DFT-LDA run on Ra2YMoO6 [Fm-3m], +0.75% biaxial strain in the (001) plane finished: D(E) averaged from about 0.2 eV below to about 0.2 eV above E_F = 0.364 states/eV per atom
PET-OMat-S (machine-learned potential) run on HfN6Zr5 [P4/mmm] finished: cell volume per atom = 12 Å³/atom
r²SCAN+D3(BJ)-ATM run on C4CdHgN4SSe3 [P1] (remark: doubtful: it includes the strain energy of another functional's geometry) finished: enthalpy of mixing ΔH_mix from the I-4 end members CdHgC4N4Se4 and CdHgC4N4S4 = 0.312 meV/atom
SOGGA run on Hg4Mg2S3Se3 [P1] finished: enthalpy of mixing ΔH_mix from the Imm2 end members MgHg2S3 and MgHg2Se3 = -4.285 meV/atom